Simulation summary

crystal; space group; method; mass density [g/cm³]; decomposition energy ΔEd (compound minus competing phases) [meV atom⁻¹]; atomization energy per atom [eV per atom]
Li2Ni3O6; C2/m; r²SCAN; 4.81; 36; 4.49